Simulation summary

Formula  Space group  Case  Functional  Remark  Result
SiO2 (amorphous, ordinary density, from bond switching)  -  one Ne atom, TS geometry at one supercell's bottleneck, ringed by 7 Si and 7 O atoms and centred 2.23 Å from the nearest atom of the empty host, with a closest Ne–O contact of 2.44 Å  r2SCAN+rVV10  the glass is a bond-switching model  net Bader charge of the neon atom -0.03 e; maximum host-atom displacement 0.22 Å; distortion energy of the glass matrix 0.09 eV
a free-standing (100) film of 6 cation layers cut from antipolar orthorhombic (Pbca) ZrO2  -  indexed on a 10.1 × 5.3 × 5.1 Å cell, with 2 × (O replaced by NH) on each face per 27 Å² cell  HSE06 on r2SCAN+rVV10 geometries  not checked against measurements; sensitive to the arrangement of H; the k-mesh can miss a band edge  electron affinity from the bulk CBM, averaged over both surfaces 1.50 eV
water attack facilitated by NH3(aq) on the SiN_x model cluster Si(OH)3-NH2 with rupture of the Si–N bond  -  explicit solvation by 3 further H2O, 1 mol dm⁻³ etchant, by an associative mechanism  PBE0-D3(BJ)/SMD//B3LYP-D4  this method missed its lab check; ωB97M-V's Si-N barriers are far below those from measured etch rates  Gibbs free energy barrier at 25 °C (largest rise from the reactants or any preceding minimum) 43.0 kJ/mol; log10 of the Eyring rate constant per bond (s⁻¹) at 25 °C and 1 M etchant 5.3
BaSnO3 in its perovskite form  -  (001) epitaxial film at a biaxial misfit strain of -3%, I4/mcm phase  DFT-LDA  not checked against measurements  energy of the strained cell relative to the stress-free cell 121.7 meV per formula unit; average biaxial stress (+ tensile, − compressive) -9.9 GPa
WCl6 + Zn(C2H5)2 → W(C2H5)Cl5 + Zn(C2H5)Cl (gas-phase ligand exchange)  -  -  r2SCAN-D4//ωB97X-D3(BJ)  not checked against measurements  ΔrH(298 K) -52.0 kJ/mol
gaseous Mn(MeCp)(CO)⁺  -  sextet, cation of: carbonyl(methylcyclopentadienyl)manganese  ωB97X-D3(BJ)  -  charge on the Mn atom from Hirshfeld population analysis (HPA) 0.52 e; q_Hirshfeld(MeCp) 0.21 e; CO ligand charge (Hirshfeld) 0.28 e; Hirshfeld spin on Mn 4.53; net spin on the CH₃C₅H₄ ligand in the Hirshfeld scheme 0.34; Hirshfeld spin population of the CO ligand 0.13
the gas-phase insertion WF6 + SiCl2 → W(SiCl2F)F5  -  -  ωB97X-D3(BJ)  -  ΔS of reaction at 1 bar and 298 K -152.1 J/(mol K); reaction zero-point energy change ΔE_ZPE 6.7 kJ/mol
an O vacancy near the interface of amorphous ZrO2 on amorphous Al2O3  -  5.4 Å into the amorphous ZrO2 from interface 1, total charge +1, reaction: H in the O vacancy → the vacancy + H on a nearby anion  r2SCAN meta-GGA  one path at one site in one model; only H's modes are counted; not checked against measurements  change in forward barrier height due to zero-point energy, for hydrogen -0.044 eV; ZPE(TS) − ZPE(initial state), D isotope -0.031 eV; zero-point energy correction to the reverse barrier for hydrogen -0.132 eV; change in reverse barrier height due to zero-point energy, D case -0.094 eV; reaction ZPE change, products minus reactants, with ¹H 0.088 eV; ZPE correction to ΔE_rxn with D in place of H 0.062 eV
gas-phase reaction MoCl5 + Si(NH2)4 → Mo(NH2)Cl4 + SiCl(NH2)3  -  second reactant: a molecular model of an amino group; surface modeled: silicon nitride  transition-state theory with Eckart tunneling on ωB97M-V//ωB97X-D3(BJ)  not checked against measurements; a lower saddle may exist; overstated, as the saddle lies below the reactants  log10 of the reaction efficiency k/k_coll at 100 °C in the high-pressure limit -6.2; log10 of the reaction efficiency k/k_coll at 200 °C in the high-pressure limit -6.3; log10 of the reaction efficiency k/k_coll at 300 °C in the high-pressure limit -6.4; log10 of the reaction efficiency k/k_coll at 400 °C in the high-pressure limit -6.4
Al(CH3CH(CH2)CH3)2(EtCp) adsorbed on Al/Co-terminated CoAl(110)  -  -  rev-vdW-DF2  the program warned about an electronic state  intramolecular C–H bond length of the adsorbed species 1.17 Å; largest C-C bond length inside the adsorbate 1.55 Å
platinum replacing one silicon atom in the topmost atomic plane of the cobalt/silicon-terminated (100) surface of CoSi  -  -  RPBE on rescaled rev-vdW-DF2 geometries  the same calculation in rev-vdW-DF2 missed its lab check on pure metals  segregation energy relative to the equivalent site 4.4 Å below the surface (negative if this site is favored) -0.85 eV
atomic O adsorbed on bare Cu(111)  -  coverage 1.14 per nm²  RPBE  the same calculation in r2SCAN+rVV10 missed its lab check  adsorbate binding energy Eb (more negative = stronger binding) -4.29 eV; adsorption energy E_ads, with ½ E(O2) as the adsorbate reference -1.39 eV
3-atom Ru cluster on β-Si3N4(0001) with 6.0 Si-H and 6.0 NH per nm²  -  putative global minimum, including any reaction with the surface  r2SCAN+rVV10  it reacts with the surface, and a lower structure may well be missing  shortest Ru-Ru distance in the cluster 2.43 Å; distance to the nearest surface H atom 1.65 Å; qB(cluster) 0.51 e; net Hirshfeld spin moment of the cluster 5.5 Bohr magnetons; adhesion energy from a single-point free-cluster reference at the supported geometry (positive if bound) 5.68 eV
bare non-crystalline Al2O3  -  surface Al atom (bonded to 4 O; 2.4 Å below the adsorbate-free surface's top heavy atom) beside reacted HfCl4 (split into Cl3Hf (on Al and O) and Cl (on Al)), coverage 0.90 × 10¹⁴ cm⁻²  HSE06 ΔSCF on r2SCAN+rVV10 geometries  its lab check passed, but had no case like this; one small patch, and a learned potential made the glass; its calibration, in a metal, may not carry over; other products may be lower  Al 2p3/2 binding energy (referenced to the vacuum level of the adsorbate-free surface, calibrated to one measured line) 80.41 eV
gas-phase conversion of SiH2Cl2 to SiH2ClI via protonolysis by HI with release of HCl  -  -  ωB97X-D3(BJ)  -  Si–Cl interatomic distance for the bond that reacts in the first reactant 2.04 Å; Mayer bond order of the first reactant's reacting silicon–chlorine bond 1.18; net charge on the Si atom in reactant 1 by Hirshfeld partitioning 0.35 e; H–I interatomic distance for the bond undergoing reaction in the second reactant 1.61 Å; second-reactant Mayer bond order for the H–I bond that undergoes reaction 0.99
amorphous indium gallium zinc oxide with an atomic ratio of In:Ga:Zn = 2:1:1  -  Zn atom (neighbours O at 1.87, 1.93 and 2.04 Å; nearest metal Zn at 2.68 Å; 1.93 Å from the defect) at an O vacancy (charge +1; the missing O was bonded to 2 In and 2 Zn; nearest metals Zn at 1.8 Å, Zn at 1.9 Å, In at 2.0 Å, In at 2.4 Å and Ga at 3.7 Å)  LAK on r2SCAN geometries  a learned potential made the glass; it may ionize in a larger cell; this form is never the stable one in HSE06  integrated s spin density within the atom's PAW sphere 0.024 electrons; atomic p spin population (PAW sphere) 0.023 electrons; d-projected spin population within the atomic PAW sphere 0.010 electrons
gaseous RuCp  -  name: (cyclopentadienyl)ruthenium  PBE0-D3(BJ)//ωB97X-D3(BJ)  -  electronic energy difference E(quartet) − E(doublet) 0.26 eV
[WF7(OH)]²⁻(aq)  -  triangular dodecahedral, 2S+1 = 1  ωB97M-V/SMD//B3LYP-D4 with no outer waters  -  intrinsic atomic orbital (IAO) charge of the W atom 2.48 e; average F ligand charge (IAO) -0.58 e; hydroxide ligand IAO charge -0.39 e; intrinsic atomic orbital (IAO) charge of the most positive hydrogen 0.397 e
cubic nickel silicide NiSi2  Fm-3m  unsupported (111) film with a thickness of 0.62 nm, made, atomic layers: 6, termination: Si on Ni (both surfaces), as-cut outer layer spacing: 0.78 Å, adsorbate: F (ordered, top surface), coverage: 8 atoms/nm², temperature: 300 K, current direction: [1-21]  PBEsol on rescaled r2SCAN geometries  not checked against measurements  ballistic Landauer conductance per unit width at μ − EF = -0.2 eV 7.53 G₀/nm; ballistic Landauer conductance per unit width at μ − EF = -0.1 eV 6.93 G₀/nm; ballistic Landauer conductance per unit width at μ − EF = +0.1 eV 4.03 G₀/nm; ballistic Landauer conductance per unit width at μ − EF = +0.2 eV 3.55 G₀/nm
Si-H oxidation of SiHF2-H by HO2⁻(aq)  -  with 3 extra water molecules treated explicitly, 1 mol L⁻¹ etchant, oxidation via a multistep mechanism  LC-ωPBE-D3(BJ)/SMD//B3LYP-D4  this method missed its lab check; no saddle was found, so a constrained structure stands in for it  Gibbs free energy of the first transition state (Si-O bond formation and H transfer) relative to the separated reactants at 25 °C 21.1 kJ/mol
addition reaction MoO2F2 + BCl3 → MoO(BCl2O)ClF2 in the gas phase  -  -  transition-state theory with Eckart tunneling on r2SCAN-D4//ωB97X-D3(BJ)  not checked against measurements; a lower saddle may exist; may be far slower at low pressure  log10(k∞/cm³ molecule⁻¹ s⁻¹) at 100 °C -16.2; log10(k∞/cm³ molecule⁻¹ s⁻¹) at 200 °C -15.8; log10(k∞/cm³ molecule⁻¹ s⁻¹) at 300 °C -15.5; log10(k∞/cm³ molecule⁻¹ s⁻¹) at 400 °C -15.3
phosphosilicate glass with one P to eight Si (modelled as Si32P4O74)  -  one CO2 molecule, at one cell's lowest site, centred 2.7 Å from the nearest atom of the undisturbed glass, closest contact C to O 2.86 Å, at rest  r2SCAN+rVV10  the glass is a bond-switching model; bonds of the glass change  ω_harm of the guest (7th highest mode, fixed host) 80 cm-1; ω_harm of the guest (8th highest mode, fixed host) 60 cm-1; ω_harm of the guest (9th highest mode, fixed host) 50 cm-1
isolated neutral Ar–Sc atom pair  -  ΔE = E_pair − ΣE_atom, lowest electronic state identified  scalar-relativistic PBE0  not checked against measurements  energy relative to the separated atoms at R = 1.8 Å 4.967 eV; energy relative to the separated atoms at R = 2 Å 2.397 eV; energy relative to the separated atoms at R = 2.2 Å 1.213 eV; energy relative to the separated atoms at R = 2.4 Å 0.678 eV; energy relative to the separated atoms at R = 2.6 Å 0.424 eV; energy relative to the separated atoms at R = 2.8 Å 0.284 eV
an isolated pair of neutral Ti and Nb atoms  -  lowest electronic state found, classical scattering by the repulsive part of the potential, by centre-of-mass energy  scalar-relativistic CCSD(T)  not checked against measurements; less sure, as one determinant describes the pair poorly  momentum-transfer cross section at 100 eV 3.75 Å²; momentum-transfer cross section at 300 eV 2.40 Å²; momentum-transfer cross section at 1000 eV 1.32 Å²; momentum-transfer cross section at 3000 eV 0.657 Å²